Calculated properties

With DD-PBE0, we obtain for nitrogen substituting for oxygen in amorphous InGaZnO₄ with a low density of 5.24 g/cm³ (at an O site with original bond lengths of 1.84 and 1.84 Å (Ga–O) and 2.04 Å (Zn–O)) (remark: a learned potential made the glass; not checked against measurements, and a related check on crystals missed; one site in one model) a (+/-) defect level below the bottom of the conduction band of 1.34 eV and a (+/-) defect level above the top of the valence band of 2.40 eV.
With r²SCAN, we obtain for O interstitial in 2:3:1 (In:Ga:Zn) amorphous In-Ga-Zn oxide (averaged over sites) (remark: a learned potential made the glass; not checked against measurements, and a related check on crystals missed; the RPA puts such levels lower in energy) a (0/2-) defect level below the bottom of the conduction band of 0.95 eV.